Calculated properties

Compound	System	Functional	Calculated band gap [eV]	observed
alpha-cristobalite SiO2	+3% uniaxial strain along [001]	HSEsol	7.3	unstrained SiO2 (amorphous, fused silica): band gap = 9.0 eV (298 K)